[PBEsol (partly with r2SCAN force constants) + T-matrix and Boltzmann transport] 4H-SiC in P63mc, Nb on Si's site, 4H polytype, quasi-cubic (k) Si site, charge +1, no free-carrier scattering, averaged over directions (remark: the same calculation in r2SCAN missed its lab check on dopants that give free carriers; the defect's scattering is probably a little low; rough, as it's largely extrapolated to long waves; from a small supercell, whose images affect the defect strongly): lattice thermal conductivity at 300 K (1e21 defects/cm³) = 58.4 W/(m K)
[HSE06 (partly with r2SCAN force constants) + T-matrix and Boltzmann transport] wurtzite AlN in P63mc, Mg on Al's site, charge -1, no free-carrier scattering, 1e20 defects/cm³ (remark: the same calculation in r2SCAN missed its lab check on dopants that give free carriers; the defect's scattering is probably a little low): lattice thermal conductivity at 300 K (perpendicular to c) = 283 W/(m K), lattice thermal conductivity at 300 K (along c) = 259 W/(m K)
[r2SCAN + T-matrix and Boltzmann transport] ZnInGaO4 in R3m, Ta(In) defect, orientationally averaged, ordered configuration, 1×10²⁰ cm⁻³ defects in the +2 charge state, without scattering by free carriers (remark: this method missed its lab check on dopants that give free carriers; the defect's scattering is probably a little low; the real, disordered material conducts heat much less well): lattice thermal conductivity at 300 K (with only the defect's force-constant change) = 21.2 W/(m K)